First-principles data

Q: What does r2SCAN on HSE06 geometries give for F on O's site next to Ti on Hf's site in HfO2 (Pca21) (charge -1, spin 1, on the O site with 3 Hf at a mean 2.10 Å, about C1 symmetry, nucleus: O with 3 Hf at 2.10 to 2.16 Å and 1 Ti at 2.16 Å, 2.16 Å from the atom with the most spin) (remark: the electron may be partly the host's own)?
A: The ¹⁷O quadrupolar coupling constant C_Q is -1.36 MHz and the N↑ − N↓ in the atom's Voronoi cell is 0.032 electrons.

Task: estimate the RPBE//rev-vdW-DF2 result for atomic Al adsorbed on Mo(110) precovered with 14.3 Al per nm² (1.75 nm² cell) (remark: the same calculation in rev-vdW-DF2 missed its lab check on clean surfaces; the clean surface's cell may differ in width).
Answer: coverage-induced change in adsorption energy from the clean surface (positive if weaker) 0.39 eV

Q: What does optB88-vdW on rev-vdW-DF2 geometries give for an ordered monolayer of the alcohol C10H5F17O (R-OH → RO* + H*, R = 1H,1H,2H,2H-perfluorodecyl, H* on a surface anion) on bare α-Al2O3(1-102) (3.08 molecules per nm², 3 per cell) (remark: this kind of calculation missed its lab check; such changes were mostly too negative)?
A: The work function shift ΔΦ on coating (vacuum-level step, excluding band bending) is 0.25 eV.

Task: estimate the r²SCAN result for an O atom (of a hydroxyl; neighbours Zn at 1.99 Å (which has 3 O), In at 2.17 Å (6 O), In at 2.30 Å (6 O); H at 1.025 Å; 1.03 Å from the defect) at interstitial H (charge -1; as a hydroxyl; nearest metals Zn at 2.3 Å, Zn at 2.5 Å, In at 2.6 Å, In at 2.6 Å and In at 2.8 Å) in a-InZnO (In:Zn = 1:2) (remark: not checked against measurements; a learned potential made the glass; it may ionize in a larger cell; metals trap two of the electrons, and in HSE06 such forms are almost never as stable as charge +1; includes a lasting rearrangement of the glass; without the cell's charged background, about 0.2 eV higher per unit of positive charge; with the core hole its sign may differ).
Answer: initial-state contribution to the O 1s binding energy shift from the average over O atoms in the defect-free film 0.62 eV and O 1s binding energy shift in the initial-state approximation, relative to the same atom without the defect 1.68 eV